Simulation summary

| compound | symmetry | system | functional | remark | result |
|---|---|---|---|---|---|
| SnAs | R3m | - | PBEsol+D3 | - | calculated bandgap energy 0.00 eV |
| Ge11Si | R3 | neutral Si vacancy, 48-atom cell, Si-rich | PET-MAD-S 1.6 (machine-learned potential) | - | defect formation enthalpy ΔHf 2.43 eV |
| bismuth arsenide Bi₄As₃ | R-3m | neutral C interstitial (Cᵢ), Bi-rich environment, 28 atoms per supercell | r²SCAN+D4+SOC | doubtful: it includes the strain energy of another functional's geometry | defect formation enthalpy ΔHf 2.79 eV |
| intermetallic Ta₂Zn₃Al₃ | Pmmm | neutral Zn on the Al site (Zn_Al) (site 2 of 3), supercell of 32 atoms | r²SCAN | - | average outward displacement of the defect's nearest neighbors -0.005 angstrom; greatest distance moved by any host atom 0.023 angstrom |